HSE predicts that Cl_{S} in B1 strontium sulfide (sublattice concentration 1/16) has a calculated maximum gap around the Fermi energy of 3.118 eV, a calculated electronic gap between occupied and empty levels of 0.000 eV, a net spin magnetisation per cell of 1 μB and a largest local spin magnetic moment μ_spin of 0.017 μB. In experiments on undoped SrS (Fm-3m), the band gap is 4.1 eV (298 K).
PW91 gives Si substituting for Ga in Li2GaAlO4 in C2221 (1 in 4) a calculated maximum gap around the Fermi energy of 3.747 eV and a calculated electronic gap between occupied and empty levels of 0.000 eV.
GGA-PBE gives indium aluminum arsenide (In2AlAs3) in Cm, no. 8 a calculated maximum gap around the Fermi energy of 0.344 eV and a calculated electronic gap between occupied and empty levels of 0.344 eV.
HSE06+D3(BJ) predicts that Ga2AlP3 in Cm has a calculated maximum gap around the Fermi energy of 2.299 eV and a calculated electronic gap between occupied and empty levels of 2.299 eV.
GGA-PBEsol predicts that Li_{i}[0] in rock-salt silver chloride in Fm-3m, no. 225 (32 atoms per supercell) has a calculated maximum gap around the Fermi energy of 0.555 eV and a calculated electronic gap between occupied and empty levels of 0.000 eV. As measured, undoped AgCl (Fm-3m) has a band gap of 3.3 eV (approximate).
PBEsol+D3(BJ) gives I_{Se} (next to 3 Cd and 1 Mg) in ordered Mg0.5Cd0.5Se in P3m1, no. 156 (sublattice concentration 1/18) a calculated maximum gap around the Fermi energy of 1.252 eV and a calculated electronic gap between occupied and empty levels of 0.000 eV.
GGA-PBE gives a neutral C vacancy (site 3 of 6) in SnSi5C6 in P3m1 (48-atom cell) (remark: doubtful: the moment doesn't fit the electron count, so bands are partly filled on this k-mesh) a calculated maximum gap around the Fermi energy of 0.577 eV and a calculated electronic gap between occupied and empty levels of 0.000 eV.
DFT-LDA predicts that ordered AlAs0.875Sb0.125 in Pm, no. 6 has a calculated maximum gap around the Fermi energy of 1.126 eV and a calculated electronic gap between occupied and empty levels of 1.126 eV.
GGA-PBEsol predicts that V_{S}[0] in cesium lithium sulfate in P63, no. 173 (28 atoms per supercell) has a calculated maximum gap around the Fermi energy of 2.379 eV and a calculated electronic gap between occupied and empty levels of 1.715 eV.
HSE06@PBE predicts that C substituting for N (site 4 of 8) in GeHf5N8 in Pm (12.5% C) (remark: doubtful) has a calculated maximum gap around the Fermi energy of 1.999 eV.
GGA-PBEsol predicts that kotoite-type Mg3B2O6 has a calculated maximum gap around the Fermi energy of 5.282 eV and a calculated electronic gap between occupied and empty levels of 5.282 eV.
HSE06@PBE predicts that V_{Si}[0] in magnesium orthosilicate in Fd-3m, no. 227 (28 atoms per supercell) has a calculated maximum gap around the Fermi energy of 5.118 eV and a calculated electronic gap between occupied and empty levels of 5.118 eV. As measured, undoped Mg2SiO4 (forsterite, Pnma) has an optical gap of 7.5 eV (single crystal, onset of absorption, possibly excitonic, band gap may be higher, optical transmission).
LAK predicts that H_{i}[0] in ordered Mg0.5Zn0.5F2 in Cmmm, no. 65 (-2% biaxial strain in the (001) plane ({001} in the parent tetragonal cell), 24-atom supercell) (remark: doubtful) has a calculated maximum gap around the Fermi energy of 2.631 eV.
HSE predicts that Al_{Ge} (next to 2 Se and 1 Te) in a sheet of ordered GeSe0.75Te0.25 (sublattice concentration 1/16) (remark: doubtful: the k-mesh, or the interpolation on it, may be too coarse) has a calculated maximum gap around the Fermi energy of 0.291 eV, a net spin magnetisation per cell of 1 μB and a largest local spin magnetic moment μ_spin of 0.155 μB.
HSEsol gives V_{N}[0] in ScNaNCl in R3m, no. 160 (52 atoms per supercell) a calculated maximum gap around the Fermi energy of 2.031 eV, a calculated electronic gap between occupied and empty levels of 0.757 eV, a net spin magnetisation per cell of 1 μB and a largest local spin magnetic moment μ_spin of 0.084 μB.
LAK gives Al4TaNb3O16 in Immm a calculated maximum gap around the Fermi energy of 2.060 eV and a calculated electronic gap between occupied and empty levels of 2.060 eV.